NH-covered Si-terminated TaSi2(10-12), slab area 1.53 × 10⁻¹⁴ cm² per cell by r²SCAN+rVV10//rev-vdW-DF2 (remark: not checked against measurements; the surface itself rearranges) -> average formation energy per adsorbate at a coverage of 2.0 nm⁻², relative to gas-phase NH3 and H2 -1.03 eV, average formation energy per adsorbate at a coverage of 3.9 nm⁻², relative to gas-phase NH3 and H2 -0.93 eV, average formation energy per adsorbate at a coverage of 5.9 nm⁻², relative to gas-phase NH3 and H2 -0.83 eV, average formation energy per adsorbate at a coverage of 9.8 nm⁻², relative to gas-phase NH3 and H2 -0.68 eV, average formation energy per adsorbate at a coverage of 11.8 nm⁻², relative to gas-phase NH3 and H2 -0.67 eV, average formation energy per adsorbate at a coverage of 13.8 nm⁻², relative to gas-phase NH3 and H2 -0.57 eV
atomic C adlayer on Al/Ru-terminated RuAl(110), slab area 1.01 × 10⁻¹⁴ cm² per cell by r²SCAN+rVV10//rev-vdW-DF2 (remark: not checked against measurements; the slab's lower magnetic state isn't used) -> average formation energy per adsorbate at a coverage of 1.0 nm⁻², relative to gas-phase CH4 and H2 1.28 eV, average formation energy per adsorbate at a coverage of 3.9 nm⁻², relative to gas-phase CH4 and H2 1.19 eV, average formation energy per adsorbate at a coverage of 4.9 nm⁻², relative to gas-phase CH4 and H2 1.47 eV, average formation energy per adsorbate at a coverage of 5.9 nm⁻², relative to gas-phase CH4 and H2 1.69 eV, average formation energy per adsorbate at a coverage of 7.9 nm⁻², relative to gas-phase CH4 and H2 1.95 eV, average formation energy per adsorbate at a coverage of 8.9 nm⁻², relative to gas-phase CH4 and H2 2.13 eV
an adlayer of SiH on Si-terminated CoSi2(111), 1.12 nm² cell by rev-vdW-DF2 (remark: not checked against measurements) -> average formation energy per adsorbate at a coverage of 10.8 nm⁻², relative to gas-phase SiH4 and H2 -0.49 eV, average formation energy per adsorbate at a coverage of 13.5 nm⁻², relative to gas-phase SiH4 and H2 -0.21 eV
EtCp overlayer on the (0001) face of cobalt, slab area 1.33 × 10⁻¹⁴ cm² per cell by RPBE//rev-vdW-DF2 (remark: not checked against measurements; at best metastable in rev-vdW-DF2; a forced packing, past saturation) -> average formation energy per adsorbate at a coverage of 4.5 nm⁻², relative to gas-phase CH4 and H2 9.55 eV
Si-terminated Mo5Si3(110) with an adlayer of F atoms, slab area 1.01 × 10⁻¹⁴ cm² per cell by rev-vdW-DF2 (remark: not checked against measurements) -> mean energy of formation per adsorbate from F2(g) at 1.0 per nm² -3.87 eV, mean energy of formation per adsorbate from F2(g) at 4.0 per nm² -3.81 eV, mean energy of formation per adsorbate from F2(g) at 6.0 per nm² -3.78 eV, mean energy of formation per adsorbate from F2(g) at 8.0 per nm² -3.73 eV, mean energy of formation per adsorbate from F2(g) at 9.9 per nm² -3.70 eV, mean energy of formation per adsorbate from F2(g) at 11.9 per nm² -3.66 eV
adlayer of IrCp on Ir(111), slab area 1.61 × 10⁻¹⁴ cm² per cell by r²SCAN+rVV10//rev-vdW-DF2 (remark: not checked against measurements) -> adsorbate formation energy averaged over the layer, 0.6 nm⁻², with chemical potentials set by Ir(s), CH4(g) and H2(g) 5.34 eV, adsorbate formation energy averaged over the layer, 1.2 nm⁻², with chemical potentials set by Ir(s), CH4(g) and H2(g) 5.45 eV, adsorbate formation energy averaged over the layer, 1.9 nm⁻², with chemical potentials set by Ir(s), CH4(g) and H2(g) 5.53 eV, adsorbate formation energy averaged over the layer, 2.5 nm⁻², with chemical potentials set by Ir(s), CH4(g) and H2(g) 5.61 eV, adsorbate formation energy averaged over the layer, 3.1 nm⁻², with chemical potentials set by Ir(s), CH4(g) and H2(g) 5.63 eV, adsorbate formation energy averaged over the layer, 3.7 nm⁻², with chemical potentials set by Ir(s), CH4(g) and H2(g) 5.77 eV
CN adsorbate layer on the Al-terminated (110) surface of γ-TiAl, slab area 1.37 × 10⁻¹⁴ cm² per cell by RPBE//rev-vdW-DF2 (remark: not checked against measurements) -> Ē_f per adsorbate (θ = 0.7 nm⁻², zero of energy: CH4(g), NH3(g), H2(g)) 2.17 eV, Ē_f per adsorbate (θ = 2.9 nm⁻², zero of energy: CH4(g), NH3(g), H2(g)) 2.03 eV
W(110) slab with a (CH3)3CN adsorbate layer, slab area 1.14 × 10⁻¹⁴ cm² per cell by optB88-vdW//rev-vdW-DF2 (remark: not checked against measurements) -> Ē_f per adsorbate (θ = 0.9 nm⁻², zero of energy: CH4(g), NH3(g), H2(g)) 0.48 eV, Ē_f per adsorbate (θ = 1.8 nm⁻², zero of energy: CH4(g), NH3(g), H2(g)) 0.47 eV, Ē_f per adsorbate (θ = 2.6 nm⁻², zero of energy: CH4(g), NH3(g), H2(g)) 0.52 eV, Ē_f per adsorbate (θ = 3.5 nm⁻², zero of energy: CH4(g), NH3(g), H2(g)) 0.59 eV
Al-terminated Al3Ta(110) with an adlayer of Ta atoms, slab area 1.4 × 10⁻¹⁴ cm² per cell by RPBE//rev-vdW-DF2 (remark: not checked against measurements; the surface itself rearranges) -> E_form per adsorbate (mean, 17.9 nm⁻², μ_Ta = bulk Ta) 0.60 eV
acetylacetonate adsorbed on Ru(10-11), 1.59 nm² cell, acac: acetylacetonate by RPBE//rev-vdW-DF2 (remark: not checked against measurements; a forced packing, past saturation) -> Ē_f per adsorbate (θ = 4.4 nm⁻², zero of energy: CH4(g), H2O(g), H2(g)) 7.45 eV
adsorbed layer of Al atoms on Ni(111), slab area 0.85 × 10⁻¹⁴ cm² per cell by r²SCAN+rVV10//rev-vdW-DF2 (remark: not checked against measurements; lies above a mixture of thinner and denser layers in rev-vdW-DF2) -> E_form per adsorbate (mean, 4.7 nm⁻², μ_Al = bulk Al) -0.64 eV, E_form per adsorbate (mean, 7.1 nm⁻², μ_Al = bulk Al) -0.78 eV
adlayer of TiCp on Si/Ti-terminated C54-TiSi2(131) (axes a < b < c), slab area 1.11 × 10⁻¹⁴ cm² per cell by r²SCAN+rVV10//rev-vdW-DF2 (remark: not checked against measurements; at best metastable in rev-vdW-DF2) -> adsorbate formation energy averaged over the layer, 5.4 nm⁻², with chemical potentials set by Ti(s), CH4(g) and H2(g) 5.13 eV
an adlayer of atomic O on Cu(111), 0.9 nm² cell by optB88-vdW//rev-vdW-DF2 -> mean energy of formation per adsorbate from O2(g) at 1.1 per nm² -1.78 eV, mean energy of formation per adsorbate from O2(g) at 4.4 per nm² -1.79 eV
CN adsorbed on Al-terminated θ-CuAl2(001), slab area 1.46 × 10⁻¹⁴ cm² per cell by rev-vdW-DF2 (remark: not checked against measurements; the surface itself rearranges; at best metastable in rev-vdW-DF2; may be far too high, as forms that rebuild the surface were set aside) -> Ē_f per adsorbate (θ = 10.9 nm⁻², zero of energy: CH4(g), NH3(g), H2(g)) 2.57 eV, Ē_f per adsorbate (θ = 12.3 nm⁻², zero of energy: CH4(g), NH3(g), H2(g)) 2.67 eV
N(CH3)2(ads) on CoAl(110), mixed Al–Co termination, slab area 0.91 × 10⁻¹⁴ cm² per cell by optB88-vdW//rev-vdW-DF2 (remark: not checked against measurements; a forced packing, past saturation) -> Ē_f per adsorbate (θ = 6.6 nm⁻², zero of energy: CH4(g), NH3(g), H2(g)) 2.24 eV
adlayer of atomic Cl on Ni-terminated δ-Ni2Si(100) (axes b < a < c), slab area 1.05 × 10⁻¹⁴ cm² per cell by rev-vdW-DF2 (remark: not checked against measurements; the surface itself rearranges; a forced packing, past saturation) -> mean energy of formation per adsorbate from Cl2(g) at 13.4 per nm² -0.96 eV
an adlayer of atomic Mo on Mo(111), 1.2 nm² cell by rev-vdW-DF2 (remark: not checked against measurements; lies above a mixture of thinner and denser layers in rev-vdW-DF2) -> E_form per adsorbate (mean, 3.3 nm⁻², μ_Mo = bulk Mo) 0.14 eV, E_form per adsorbate (mean, 7.5 nm⁻², μ_Mo = bulk Mo) 0.05 eV, E_form per adsorbate (mean, 9.2 nm⁻², μ_Mo = bulk Mo) 0.13 eV, E_form per adsorbate (mean, 11.6 nm⁻², μ_Mo = bulk Mo) 0.03 eV, E_form per adsorbate (mean, 13.3 nm⁻², μ_Mo = bulk Mo) 0.05 eV
Mo/N-terminated (001) surface of β-phase Mo2N with a layer of adsorbed Cl atoms, slab area 1.08 × 10⁻¹⁴ cm² per cell by optB88-vdW//rev-vdW-DF2 (remark: not checked against measurements) -> mean energy of formation per adsorbate from Cl2(g) at 0.9 per nm² -2.85 eV, mean energy of formation per adsorbate from Cl2(g) at 3.7 per nm² -2.85 eV, mean energy of formation per adsorbate from Cl2(g) at 5.6 per nm² -2.83 eV, mean energy of formation per adsorbate from Cl2(g) at 6.5 per nm² -2.71 eV, mean energy of formation per adsorbate from Cl2(g) at 7.4 per nm² -2.59 eV, mean energy of formation per adsorbate from Cl2(g) at 9.3 per nm² -2.40 eV
NH2 adsorbed on PtSi(011) with Si termination (axes b < a < c), slab area 1.58 × 10⁻¹⁴ cm² per cell by RPBE//rev-vdW-DF2 (remark: not checked against measurements; the surface itself rearranges; at best metastable in rev-vdW-DF2; may be far too high, as forms that rebuild the surface were set aside) -> average formation energy per adsorbate at a coverage of 12.7 nm⁻², relative to gas-phase NH3 and H2 0.36 eV, average formation energy per adsorbate at a coverage of 13.3 nm⁻², relative to gas-phase NH3 and H2 0.61 eV
Si-terminated hexagonal MoSi2(10-11) surface with a layer of adsorbed C atoms, slab area 1.07 × 10⁻¹⁴ cm² per cell by optB88-vdW//rev-vdW-DF2 (remark: not checked against measurements; the surface itself rearranges) -> average formation energy per adsorbate at a coverage of 3.7 nm⁻², relative to gas-phase CH4 and H2 1.82 eV, average formation energy per adsorbate at a coverage of 5.6 nm⁻², relative to gas-phase CH4 and H2 1.77 eV, average formation energy per adsorbate at a coverage of 7.5 nm⁻², relative to gas-phase CH4 and H2 1.94 eV, average formation energy per adsorbate at a coverage of 10.3 nm⁻², relative to gas-phase CH4 and H2 2.13 eV, average formation energy per adsorbate at a coverage of 11.2 nm⁻², relative to gas-phase CH4 and H2 2.19 eV
an adlayer of NH on Si-terminated ZrSi2(021) (axes c < a < b), 0.92 nm² cell by r²SCAN+rVV10//rev-vdW-DF2 (remark: not checked against measurements; the surface itself rearranges; may be far too high, as forms that rebuild the surface were set aside) -> average formation energy per adsorbate at a coverage of 15.3 nm⁻², relative to gas-phase NH3 and H2 -0.40 eV, average formation energy per adsorbate at a coverage of 16.4 nm⁻², relative to gas-phase NH3 and H2 -0.34 eV
surface-bound SiH on the Si-terminated (112) plane of tetragonal-phase WSi2, slab area 1.24 × 10⁻¹⁴ cm² per cell by RPBE//rev-vdW-DF2 (remark: not checked against measurements; the surface itself rearranges) -> average formation energy per adsorbate at a coverage of 2.4 nm⁻², relative to gas-phase SiH4 and H2 -0.05 eV, average formation energy per adsorbate at a coverage of 4.8 nm⁻², relative to gas-phase SiH4 and H2 0.00 eV, average formation energy per adsorbate at a coverage of 10.5 nm⁻², relative to gas-phase SiH4 and H2 0.07 eV, average formation energy per adsorbate at a coverage of 12.1 nm⁻², relative to gas-phase SiH4 and H2 0.14 eV
Al(CH3)(ads) on NiAl(110), mixed Al–Ni termination, slab area 0.94 × 10⁻¹⁴ cm² per cell by rev-vdW-DF2 (remark: not checked against measurements) -> adsorbate formation energy averaged over the layer, 7.5 nm⁻², with chemical potentials set by Al(s), CH4(g) and H2(g) -0.31 eV, adsorbate formation energy averaged over the layer, 8.5 nm⁻², with chemical potentials set by Al(s), CH4(g) and H2(g) -0.25 eV, adsorbate formation energy averaged over the layer, 9.6 nm⁻², with chemical potentials set by Al(s), CH4(g) and H2(g) -0.01 eV
adsorbed CHC layer on N-terminated ε-phase TaN(10-11), slab area 1.12 × 10⁻¹⁴ cm² per cell by RPBE//rev-vdW-DF2 (remark: not checked against measurements; the surface itself rearranges; at best metastable in rev-vdW-DF2; lies above a mixture of thinner and denser layers in rev-vdW-DF2) -> average formation energy per adsorbate at a coverage of 8.0 nm⁻², relative to gas-phase CH4 and H2 3.96 eV